## pseudo-hollandite TlCr5S8, neutral chromium vacancy (site 2 of 3), simulation box of 28 atoms
GGA-PBEsol results
remark: not the ground state; doubtful: it relaxed to a cell whose proportions differ from the given one's by over 8%
net magnetic moment of the simulation cell (spin only): 24 μB
largest on-site spin moment: 2.645 μB

## YbPt3(111) surface [Pm-3m, #221], 9.3 Å slab
GGA-PBEsol results
E_surf: 1.6 J m⁻²

## MgZn2Al2 [I4/mmm, #139], nickel incorporated on the zinc sublattice, 1/10 substitution
GGA-PBEsol results
ΔE_sub: -0.7 eV

## LiBa3Ta2O9 [P-3m1, #164], neutral boron interstitial defect, simulation box of 30 atoms
r²SCAN results
largest host-atom relaxation distance: 0.810 Å